First-principles data

| crystal | symmetry | functional | remark | alloy formation enthalpy from the Pa-3 parent compounds ZnO<sub>2</sub> and CdO<sub>2</sub> [meV atom⁻¹] |
|---|---|---|---|---|
| ordered Zn<sub>0.25</sub>Cd<sub>0.75</sub>O<sub>2</sub> | R-3, No. 148 | PBEsol+U | doubtful: it includes the strain energy of another functional's geometry | 20.01 |